{"compound": "4H-silicon carbide", "system": "pair made of Mg incorporated on the Si sublattice and vanadium incorporated on the Si sublattice, 4H structure, net charge -1, Cs-symmetric geometry", "method": "RPBE at r²SCAN's lattice", "remark": "the structure may be metastable in r2SCAN", "mean distance from Mg to 4 C neighbours (for the defect's Mg) [Å]": 2.090}